We ran RPBE on substitutional beryllium in hcp ruthenium (No. 194) (remark: the same calculation in PBEsol missed its lab check) and found that its relaxation volume is -3.1 Å^3, its slope of the defect formation energy versus biaxial strain in the (001) plane (tensile positive) is 93 meV/% and its dE_f/dε (uniaxial stress ∥ [100], tensile ε > 0) is 35 meV/%.

When an interstitial carbon atom in Al3Sc (scandium trialuminide) (No. 221) is calculated with r2SCAN, the Ω_rel (supercell size: 216 sites) is 7.8 Å^3, the distance from the point-defect atom to the closest aluminum atom is 2.03 Å and the Q_Bader(C), defect atom is -3.26 e.

When a silicon vacancy defect in tetragonal molybdenum disilicide is calculated with RPBE (remark: not checked against measurements), the relaxation volume is -3.2 Å^3, the slope of the defect formation energy versus biaxial strain in the (001) plane (tensile positive) is 233 meV/% and the dE_f/dε (uniaxial stress ∥ [100], tensile ε > 0) is 88 meV/%.

We ran r2SCAN on beryllium incorporated on the gallium sublattice in β-gallium(III) oxide (No. 12) (ground-state structure at each charge state q) (remark: not checked against measurements) and found that its relaxation volume in charge state 0 is -7.0 Å^3.

When a pair made of a gallium vacancy defect and arsenic on the gallium site in zinc-blende gallium arsenide (ground-state structure at each charge state q) is calculated with DD-r2SCAN, the relaxation volume in charge state 0 is -11.7 Å^3, the minimum dE_f/dε over defect orientations for biaxial tensile strain in the (001) plane, charge state 0 is 55 meV/%, the upper bound over defect orientations of the formation energy change per unit tensile biaxial strain in the (001) plane, defect charge 0 is 67 meV/%, the strain derivative of the defect formation energy for uniaxial stress along [110] (tensile strain positive), charge state 0, minimum over defect orientations is 3 meV/% and the strain derivative of the defect formation energy for uniaxial stress along [110] (tensile strain positive), charge state 0, maximum over defect orientations is 56 meV/%.

When a pair made of a lanthanum vacancy defect and magnesium incorporated on the lanthanum sublattice in hexagonal lanthana (at the global minimum of its migration energy profile) is calculated with PBEsol (remark: the pair may not be bound; a rival form or path lies close; not checked against measurements), the relaxation volume in charge state -4 with the Fermi level at the valence band maximum is 4.3 Å^3 and the trace of the relaxation volume tensor for q = -4, EF at the CBM is 3.0 Å^3.

We ran r2SCAN on an yttrium–oxygen divacancy in C-type yttria (ground-state structure at each charge state q) (remark: not checked against measurements) and found that its relaxation volume in charge state -1 with the Fermi level at the valence band maximum is 7.0 Å^3, its trace of the relaxation volume tensor for q = -1, EF at the CBM is 2.6 Å^3, its (dE_f/dε_∥)_min over orientations, (001) biaxial strain, tension positive, q = -1, EF = E_VBM is -89 meV/%, its (dE_f/dε_∥)_max over orientations, (001) biaxial strain, tension positive, q = -1, EF = E_VBM is -49 meV/%, its strain derivative of the defect formation energy for uniaxial stress along [110] (tensile strain positive), charge state -1, EF at the VBM, minimum over defect orientations is -71 meV/% and its max. dE_f/dε over orientations (uniaxial stress ∥ [110], tensile ε > 0, q = -1, EF = E_VBM) is 32 meV/%.

We ran r2SCAN on an interstitial chromium atom in low quartz (silica) (at the global minimum of its migration energy profile) (remark: not checked against measurements) and found that its relaxation volume in charge state +2 with the Fermi level at the valence band maximum is 4.2 Å^3 and its trace of the relaxation volume tensor for q = +2, EF at the CBM is 34.0 Å^3.